{"compound": "Rh4PdGa5", "space_group": "P4/mmm, #123", "method": "DFT (PBEsol)", "formation energy per atom [eV atom⁻¹]": -0.70}
{"compound": "Pd7SnP2", "space_group": "Fmmm", "method": "DFT (PBEsol)", "remark": "doubtful: it relaxed to a cell whose proportions differ from the given one's by over 8%", "formation energy per atom [eV atom⁻¹]": -0.56}
{"compound": "Al3BP3As", "space_group": "Pmm2", "method": "HSE06 hybrid DFT", "formation energy per atom [eV atom⁻¹]": -0.44}
{"compound": "Pb2CN2Cl2", "space_group": "C2/m, #12", "method": "r2SCAN meta-GGA", "formation energy per atom [eV atom⁻¹]": -0.64}
{"compound": "In2GaAl2As5", "space_group": "C2/m", "method": "r2SCAN meta-GGA", "formation energy per atom [eV atom⁻¹]": -0.16}
{"compound": "MnPd4Zn3", "space_group": "Pmmm", "method": "DFT-LDA", "remark": "doubtful: it includes the strain energy of another functional's geometry", "formation energy per atom [eV atom⁻¹]": -0.39}
{"compound": "Si4C", "space_group": "I41/amd, #141", "method": "DFT (PBEsol)", "formation energy per atom [eV atom⁻¹]": 0.24}
{"compound": "TiNb2As", "space_group": "I-4, #82", "method": "SevenNet-l3i5 (machine-learned potential)", "formation energy per atom [eV atom⁻¹]": -0.51}
{"compound": "Ta3Cr2Mn", "space_group": "Cmmm, #65", "method": "mBEEF", "remark": "doubtful: it includes the strain energy of another functional's geometry", "formation energy per atom [eV atom⁻¹]": 0.00}
{"compound": "Ga4B2As3Sb3", "space_group": "P3m1, #156", "method": "r2SCAN meta-GGA", "formation energy per atom [eV atom⁻¹]": 0.10}
{"compound": "InAl3N2P2", "space_group": "P3m1, #156", "method": "vdW-DF-cx", "remark": "doubtful: it includes the strain energy of another functional's geometry", "formation energy per atom [eV atom⁻¹]": -0.51}
{"compound": "TiZr8", "space_group": "P6/mmm", "method": "OFR2", "formation energy per atom [eV atom⁻¹]": 0.02}
{"compound": "In2S", "space_group": "P31m", "method": "DFT (PBEsol)", "formation energy per atom [eV atom⁻¹]": -0.31}
{"compound": "potassium metathioborate", "space_group": "R-3c, #167", "method": "r2SCAN meta-GGA", "formation energy per atom [eV atom⁻¹]": -1.03}
{"compound": "Nb3Se2", "space_group": "I4/mmm, #139", "system": "ultrathin sheet, 1 layer", "method": "MACE-MPA-0 (machine-learned potential)", "remark": "doubtful: it includes the strain energy of another functional's geometry", "formation energy per atom [eV atom⁻¹]": -0.62}
{"compound": "InAuNiSn", "space_group": "C2/m, #12", "method": "MACE-MPA-0 (machine-learned potential)", "formation energy per atom [eV atom⁻¹]": -0.21}